Calculated properties

Compound  Space group  Theory  Electron mean free path λ (300 K) [nm]
K2Pt2Ge  Immm  phonons alone in PBEsol, at 300 K  6.3
ScCoB4  Pbam  phonons alone in PBEsol, at 300 K  6.2
Ti5Ag2C3  R-3m  phonons alone in PBEsol, at 300 K  4.4
YCu2  Imma  phonons alone in PBEsol, at 300 K  5.9
NiP2  Pnnm  phonons alone in PBEsol, at 300 K  19.6